DFT results

Ge5C7 (space group P3m1), -3% biaxial strain in the (0001) plane, other dimensions held by GFN1-xTB (tight binding) => density of states within about 0.4 eV of the Fermi level 0.180 states/eV per atom, energy relative to the unstrained cell 28.78 meV/atom, mean in-plane stress, positive in tension -14.35 GPa
NaBiF₆ (space group Fm3̄m, #225) by DFT-PBEsol => static dielectric constant 3.8
Ti₂CuAl (space group Cmmm, #65), +3.6% uniaxial strain parallel to [100] by EAM (force field) => energy relative to the unstrained cell 3.929 meV/atom, uniaxial stress, positive in tension 1.605 GPa
MgAgZn2 (space group Fm-3m), at 12 GPa by DFT-PBEsol => volume 14.1 Å³/atom